Calculated properties

Formula; Space group; System; Theory; Remark; Result
B-Nb2O5; No. 15; Zn substituting for Nb; DFT (r2SCAN); -; "Q_Bader(Zn), q = +3 1.44 e; Q_Bader(Zn), q = +2 1.43 e; Q_Bader(Zn), q = +1 1.44 e; Q_Bader(Zn), q = -3 1.45 e"
the reaction C2H6* → C2H5* + H* on Al/Ru-terminated RuAl(110); -; -; r2SCAN+rVV10//rev-vdW-DF2; "the same calculation in rev-vdW-DF2 missed its lab check; the slab's lower magnetic state isn't used"; "E_TS − E_IS, with the adsorbed reactant as initial state 0.65 eV; E_TS − E(gas-phase reactant) 0.20 eV"
amorphous HfO2 on amorphous SiO2; -; "Si atom (bonded to 4 O at 1.61 to 1.66 Å; bonded to the added O; 0.9 Å into the amorphous SiO2 from the interface) at interstitial O (charge -2; 0.3 Å into the amorphous SiO2 from the interface) in a stack"; PBEsol ΔSCF on HSE06 geometries; "atoms' shifts narrowly missed their lab check; one small model of the interface; includes a wider rearrangement of the stack; atoms move off their sites; the frozen core made Si's shifts 12% too large in test molecules"; "Si 2p chemical shift from the average binding energy in the bulk-like region of the amorphous SiO2 in the absence of the defect -0.40 eV; silicon 2p chemical shift excluding final-state screening, referred to the average photoemission line inside the amorphous SiO2 film without the defect -0.12 eV; Si 2p CLS, screening part (ref. mean line inside defect-free a-SiO2) -0.28 eV"
F on O's site in amorphous Ga-Zn oxide (Ga:Zn = 5:1); -; at an O site originally bonded to Ga at 1.81 Å, Ga at 1.87 Å, Ga at 1.96 Å; hybrid DFT (HSE06); "a learned potential made the glass; not checked against measurements; one site in one model"; Fermi level, counted upwards from the conduction band minimum, at which the ion takes two electrons and parts into a neutral O vacancy and a distant ion (charge +1) -0.13 eV
wurtzite ZnO; P63mc; N on O's site next to S on O's site, charge 0, spin 1/2, about Cs symmetry, nucleus: S with 4 Zn at 2.25 to 2.29 Å, part of the defect, 3.15 Å from the atom with the most spin; PBEsol on HSE06 geometries; -; "³³S nuclear quadrupole coupling constant -7.95 MHz; Voronoi atomic spin population ρ 0.130 electrons"
zinc-blende AlAs; -; O substituting for As next to O substituting for As, charge +2, C2v symmetry, atom: the other of the defect's two O, with 3 Al as neighbours; DFT (r2SCAN); further local modes may be missing; "highest local vibrational mode (LVM) frequency with only this atom allowed to move 441 cm-1; Einstein-oscillator wavenumber ν̃_E for one atom vibrating along its second-stiffest axis in an otherwise rigid lattice 413 cm-1; Einstein-oscillator wavenumber ν̃_E for one atom vibrating along its axis of smallest force constant in an otherwise rigid lattice 323 cm-1"
m-HfO2; -; Zr substituting for Hf next to Zr substituting for Hf, μ_tot(q = 0) = 0 μB, μ_tot(q = -1) = 1 μB; DFT (r2SCAN); "one charge would lose its carrier to a band; such values missed their lab check"; "Franck–Condon relaxation energy in charge state 0 after a vertical transition from charge state -1 0.77 eV; mean number of phonons emitted (Huang–Rhys factor) on relaxing in charge state 0 from the charge -1 geometry 17; effective phonon frequency ħΩ for charge state 0 in the 0/-1 configuration coordinate diagram 37 meV; effective phonon frequency ħΩ for charge state -1 in the 0/-1 configuration coordinate diagram 28 meV"
amorphous In-Ga-Zn oxide (In:Ga:Zn = 2:3:1); -; "Ga atom (bonded to 4 O; to 5 O without the defect; 2.43 Å from the defect) at an O vacancy holding one H (charge +1; as H on metal; the missing O was bonded to 2 In and 2 Ga; nearest metals In at 2.1 Å, Ga at 2.2 Å, Ga at 2.4 Å, In at 2.5 Å and Zn at 2.9 Å)"; HSE06 on r2SCAN geometries; "such values missed their lab check; a learned potential made the glass"; NQCC C_Q for Ga-71 24.6 MHz